Q: What does r²SCAN+rVV10 give for the reaction C2H4(g) → C2H4* (addition to dangling bonds; one C atom bonds to each site) at the two atoms of one dimer (bare Si and bare Si) on otherwise H-passivated 3C-SiC(001)-2×1 (1.52 nm² cell)?
A: The smaller of the two new carbon–silicon bond lengths in the product structure is 1.93 Å and the C–Si bond distance in the final state (FS) for the longer of the two new bonds is 1.93 Å.